Within WC, orthorhombic SrCaAuSi3 (Fmmm) is found to have a DOS within ~0.4 eV of E_F of 0.240 states/eV per atom.